Calculated properties

## Fe5Ni7 [Cmmm]
r2SCAN meta-GGA results
DOS within ~0.4 eV of E_F: 0.825 states/eV per atom
degree of spin polarisation around E_F: -65.29 %
Hill shear modulus: 63.22 GPa
VRH Young's modulus: 171.4 GPa
maximum atom-resolved spin moment: 3.054 μ_B
ν (Hill average): 0.356

## Fe2Cr3O8 [R3m, no. 160]
LDA+U results
DOS within ~0.4 eV of E_F: 0.225 states/eV per atom
degree of spin polarisation around E_F: 99.92 %
maximum atom-resolved spin moment: 4.034 μ_B

## La2Nb2O7 [C2/m, no. 12]
DFT (PBEsol) results
DOS within ~0.4 eV of E_F: 0.524 states/eV per atom

## VTeS [P2/m, no. 10], no spin
r2SCAN meta-GGA results
DOS within ~0.4 eV of E_F: 0.625 states/eV per atom

## GaAl2N2As [P3m1, no. 156], +0.75% biaxial strain in the (10-10) plane
r2SCAN meta-GGA results
DOS within ~0.4 eV of E_F: 0.116 states/eV per atom
E_strain: 0.990 meV atom⁻¹
⟨σ_∥⟩ (tension positive): 1.719 GPa

## Sc2TeSe [Cm, no. 8]
DFT (PBEsol) results
DOS within ~0.4 eV of E_F: 0.649 states/eV per atom
energy per atom referenced to the R3m-ordered phase with 40% unlike pairs: 92.04 meV atom⁻¹

## Cr2OTeBr2 [Pmmn, no. 59], at 1 GPa
r2SCAN meta-GGA results
DOS within ~0.4 eV of E_F: 0.362 states/eV per atom
degree of spin polarisation around E_F: 80.94 %
maximum atom-resolved spin moment: 3.195 μ_B

## Ni3HgAlGa [Pmmm, no. 47], +1% biaxial strain in the (001) plane
r2SCAN meta-GGA results
DOS within ~0.4 eV of E_F: 0.467 states/eV per atom
E_strain: 1.544 meV atom⁻¹
⟨σ_∥⟩ (tension positive): 1.906 GPa

## MgZrRuRh [P-43m, no. 215]
HSE06 hybrid DFT results
DOS within ~0.4 eV of E_F: 0.366 states/eV per atom

## W2Ru2Cu3Ni [Fmmm]
r2SCAN meta-GGA results
DOS within ~0.4 eV of E_F: 0.706 states/eV per atom

## FeCo2Ni9 [P4/mmm, no. 123], at 2 GPa
optPBE-vdW results
DOS within ~0.4 eV of E_F: 1.292 states/eV per atom
degree of spin polarisation around E_F: -70.93 %
maximum atom-resolved spin moment: 2.797 μ_B

## Sr4Al2C [I4_1/amd, no. 141], on the lattice of Sr4In2C
MS-PBEl results
DOS within ~0.4 eV of E_F: 0.866 states/eV per atom

## FeIr4 [C2/m, no. 12], -3% biaxial strain in the (001) plane, other dimensions held
r2SCAN meta-GGA results
DOS within ~0.4 eV of E_F: 0.717 states/eV per atom
maximum atom-resolved spin moment: 2.888 μ_B

## Ti12CO3N2 [Cmm2, no. 35]
DFT-LDA results
DOS within ~0.4 eV of E_F: 0.568 states/eV per atom

## NiPdIn2 [Pmm2, no. 25]
optB86b-vdW results
DOS within ~0.4 eV of E_F: 0.420 states/eV per atom

## Rh2Ni4In7Sn [Pm]
HSE06 hybrid DFT results
DOS within ~0.4 eV of E_F: 0.407 states/eV per atom